| crystal | space group | case | theory | result |
|---|---|---|---|---|
| Ca2AlNbO6 | C2/m | - | HSE06 | density 4.443 g/cm³; mean distance to the nearest neighbour 1.999 Å; lattice constant a 9.297 Å; lattice constant b 5.398 Å; lattice constant c 5.402 Å; β of the conventional cell 125.3 ° |
| ZrAgZn6 | P4/mmm | - | r2SCAN | density of states within about 0.2 eV of the Fermi level 0.279 states/eV per atom |
| Ag3Ni12Co | #123 | - | HSE12s | computed band gap 0.0 eV |
| WMnPbO6 | #149 | AFM ↑↓↑↓ | PBEsol | net magnetic moment 0.0 μB/atom |